Computed values

| crystal | case | functional | remark | mixing enthalpy ΔH$_{mix}$ with respect to CdZnCl$_4$ and CdMgCl$_4$ in the same 2D structure [meV per atom] |
|---|---|---|---|---|
| Cd2MgZnCl8 | sheet | revPBE+D3 | doubtful: it includes the strain energy of another functional's geometry | 0.796 |